Calculations on the solute element Si at the (100)-oriented free surface of Cu (copper) [Fm-3m] (substitutional Si on a step-edge Cu site of unreconstructed vicinal (9 -1 1), 11.4 Å wide terraces, one Si every 7.6 Å along the [011] step direction) with DFT (PBEsol) yield a vertical distance above the unrelaxed step edge of -0.17 angstrom, an in-plane offset Δx from the unrelaxed step edge in the step-down direction of -0.05 angstrom and a minimum Si-Cu distance of 2.41 angstrom. With HISS, we obtain for a Cr atom occupying a Ga lattice site in beta-gallia [C2/m] (Ga site with 4 O ligands, mean bond length 1.84 Å, net spin moment 1 μB when the charge is +2 and 2 μB when it is +1, metastable geometry at charge +1) (remark: the host also self-traps holes; such barriers missed their lab check, and real ones can be far lower) a classical hole capture barrier at charge +1 from the configuration coordinate diagram of 0.00 eV and a nonradiative hole capture barrier in the Marcus approximation, charge state +1 before capture of 0.00 eV. With HSE06 on r2SCAN+rVV10 geometries, we obtain for non-polar orthorhombic (Pbcn) HfO2 with Zr on 75% of the cation sites, with the dopants filling adjacent cation planes in turn, normal to the polar phase's c axis (no applied stress or strain, modeled with a Zr24Hf8O64 cell) (remark: not checked against measurements) a highest occupied state relative to that of the ferroelectric Pca2_1 phase (anion alignment) of -0.40 eV and a CBM position referenced to the CBM of the polar Pca21 phase, using anion alignment of 0.27 eV. Calculations on a C atom (bonded to 2 H, O and C) of intact adsorbed EtOH on distorted form of the adsorbate-free c-TaN(100) surface (surface concentration Γ = 0.65 nm⁻²) with r2SCAN ΔSCF on r2SCAN+rVV10 geometries (remark: its lab check passed, but had no case like this; the thin slab distorts; the surface is metastable, as it has a lower form; the slab is probably too thin, so it may be 0.4 eV off; the hole is probably overscreened in this small cell) yield a C 1s binding energy (referenced to the Fermi level, calibrated to one measured line) of 287.93 eV. Calculations on breakdown of SiF2CH3 already adsorbed on molybdenum (110) into CH3* and SiF2* with r2SCAN+rVV10//rev-vdW-DF2 (remark: the same calculation in rev-vdW-DF2 missed its lab check) yield an activation energy (Ea) relative to the adsorbed reactant state of 0.57 eV. Calculations on neutral hydrolysis of the Si–O bond in SiF3-OPO(OH)2 (a cluster model of phosphosilicate glass) in aqueous solution (microsolvated by 3 additional waters, in pure water, associative channel) with ωB97M-V/SMD//B3LYP-D4 (remark: this method missed its lab check) yield a gas-phase electronic contribution to the activation free energy at 25 °C of -52.7 kJ mol⁻¹, an implicit-solvent correction to the activation free energy at 25 °C of 71.4 kJ mol⁻¹, a zero-point component ΔE_ZPE of the Gibbs activation energy at 25 °C of -4.3 kJ mol⁻¹, a thermal enthalpy term in the activation free energy at 25 °C of -0.6 kJ mol⁻¹ and a -TΔS term in the Gibbs free energy barrier at 25 °C of 2.1 kJ mol⁻¹. With scalar-relativistic LDA, we obtain for an isolated neutral H–Rb atom pair (lowest-energy state found, separate α and β spatial orbitals) (remark: unlike r2SCAN's) a net number of unpaired electrons at 0.7 Å of 0.00. With RPBE//rev-vdW-DF2, we obtain for the reaction Mo((CH3)3CN)2(N(CH3)2)2(NH2)* → Mo((CH3)3CN)2(N(CH3)2)(NH2)* + N(CH3)2* on Mo/N-terminated β-Mo2N(001) (remark: this method puts whole depositions too far uphill) a reaction energy for separately adsorbed reactants and products of -2.08 eV. With r2SCAN+rVV10, we obtain for an m-ZrO2 (-111) slab in vacuum (P21/c, 5 cation layers) (each face with 1 extra O in peroxide form per 44 Å² surface cell) (remark: not checked against measurements) an effective CN in cation plane 1, numbered from the surface inward and averaged over both faces of 6.2, an effective CN in cation plane 2, numbered from the surface inward and averaged over both faces of 6.8 and an effective CN in cation plane 3, numbered from the surface inward and averaged over both faces of 6.7. With transition-state theory on optB88-vdW//r2SCAN+rVV10, we obtain for the reaction Ru(tmm)(CO)3 → Ru(tmm)(CO)2* + CO (Ru(tmm)(CO)3 = tricarbonyl(trimethylenemethane)ruthenium) at a full inhibitor layer of 3-hexyne (bound by hexyne + H* → C6H11*; 2.7 per nm²), less one molecule per cell, on amorphous TiO2 with 4.1 OH per 100 Å² of surface (lateral cell area 1.46 nm², under 10 Pa of gas) (remark: not checked against measurements; an unconfirmed saddle; one patch of a glass that a learned potential made; with estimated vibrations) a base-10 logarithm of the unimolecular rate constant from the adsorbed state in s⁻¹ at 250 °C of -2.3. Calculations on the gas-phase ion-pair formation e⁻ + AlCl3(CO) → AlCl2(CO)⁺ + Cl⁻ + e⁻ with CCSD(T)//ωB97X-D3(BJ) (remark: not checked against measurements) yield a thermodynamic energy threshold E_thr at 0 K of 8.57 eV. With PBEsol + Landauer transport, we obtain for the Σ75 (7-51)[11-2] symmetric tilt grain boundary in rock-salt ZrN (remark: the same calculation in r2SCAN missed its lab check on pure metals' clean boundaries) an areal resistance of 1.09 fΩ m², a mean electron reflection probability of 55.3 % and a ballistic Landauer conductance per unit area of 0.5066 ×10¹⁵ S/m².